Crystal; Symmetry; Functional; Result
triclinic mercury cadmium fluoride (Hg2CdF8); P-1; r²SCAN+rVV10; "mdh* 9.8 mₑ; valence band effective density of states Nv at 300 K 7.7e+20 per cm³; splitting between the top valence band and the next same-spin band 0.08 eV"
monoclinic RhAt3; C2/m; r²SCAN+rVV10; "mdh* 2.8 mₑ; valence band effective density of states Nv at 300 K 1.2e+20 per cm³; splitting of the top two valence bands 0.03 eV"
monoclinic LiAlP2Se6; C2; r²SCAN+rVV10; "mdh* 3.2 mₑ; valence band effective density of states Nv at 300 K 1.4e+20 per cm³; splitting of the top two valence bands 0.14 eV"
orthorhombic HgTe (mercury telluride); Pnma; r²SCAN+rVV10; "mdh* 0.42 mₑ; valence band effective density of states Nv at 300 K 6.8e+18 per cm³; splitting of the top two valence bands 0.26 eV"
orthorhombic GaOF; Pmmn; r²SCAN+rVV10; "mdh* 4.4 mₑ; valence band effective density of states Nv at 300 K 2.3e+20 per cm³; splitting of the top two valence bands 0.84 eV"
monoclinic CuSeO3 (copper selenite); C2/m; r²SCAN+rVV10; "mdh* 3.3 mₑ; valence band effective density of states Nv at 300 K 1.5e+20 per cm³; splitting between the top valence band and the next same-spin band 0.85 eV"
CH4AgClN2S; Pbca; r²SCAN+rVV10; "mdh* 4.7 mₑ; valence band effective density of states Nv at 300 K 2.6e+20 per cm³; splitting of the top two valence bands 0.00 eV"
monoclinic Ni2(SeO3)(SeO4); Cm; r²SCAN+U+rVV10; "mdh* 7.6 mₑ; valence band effective density of states Nv at 300 K 5.2e+20 per cm³; splitting between the top valence band and the next same-spin band 0.03 eV"
SnGeTe2; Pnma; r²SCAN+rVV10; "mdh* 1.7 mₑ; valence band effective density of states Nv at 300 K 5.5e+19 per cm³; splitting of the top two valence bands 0.00 eV"
HfTe5; Cm; r²SCAN+rVV10; "mdh* 1.6 mₑ; valence band effective density of states Nv at 300 K 4.8e+19 per cm³; splitting of the top two valence bands 0.27 eV"
C6H14Cl2Na2O9S2; C2/c; r²SCAN+rVV10; "mdh* 25 mₑ; valence band effective density of states Nv at 300 K 3.2e+21 per cm³; splitting of the top two valence bands 0.00 eV"
orthorhombic AuSO4 (gold(II) sulfate); Pbca; r²SCAN+rVV10; "mdh* 18 mₑ; valence band effective density of states Nv at 300 K 2e+21 per cm³; splitting of the top two valence bands 0.00 eV"